Simulation summary

* ZrPtS4 (space group P2/m), (100) biaxial strain, ε = +2%: PBE0@PBE theoretical E_g 1.91 eV
* Al9Y3N2 (space group P-3m1): HSE06 theoretical E_g 0.00 eV
* Ti2Br3ClI2 (space group Pm), shear strain of +1.5% between the [001] and [010] directions: HSE06+D3 theoretical E_g 1.59 eV
* CTe2 (space group P42/mnm), external pressure of 0.5 GPa: PBEsol+D3(BJ) theoretical E_g 0.18 eV